Simulation summary

At the DFT (LDA) level, Ca5Bi2O2 [P4/mmm, tetragonal] (remark: doubtful: it includes the strain energy of another functional's geometry) shows a formation energy of -1.99 eV per atom.

According to vdW-DF2, Sr3SnS [Pm-3m, cubic] has a volume of 38.1 Å³ per atom.

According to r2SCAN+D3(BJ), Bi4Sb2Se9 [Cm, monoclinic] has a formation energy of -0.38 eV per atom.

According to mBEEF, Hf2Ni4ZnGa [P-3m1, trigonal] (remark: doubtful: it includes the strain energy of another functional's geometry) has a formation energy of -0.57 eV per atom.

According to PBEsol+SOC, Fe2Pd [P-3m1] (on the lattice of Fe2Ni) has a theoretical band gap of 0.00 eV.

According to DFT-r2SCAN, cubic Laves phase UIr2 (remark: doubtful) has a formation energy of -0.67 eV per atom.

At the BLYP+D3(BJ) level, AgAu3Al4O8 [R-3m, rhombohedral] shows a hole mass (harmonic mean over directions) of 0.484 m_e, a shear modulus (Hill average) of 57.72 GPa, a Young's modulus (Hill average) of 155.1 GPa, an elastic constant C11 of 302.5 GPa and an elastic constant C12 of 82.44 GPa.

At the DFT-PBEsol level, AuNi8CuSn2 [P3m1] shows a volume of 12.5 Å³ per atom.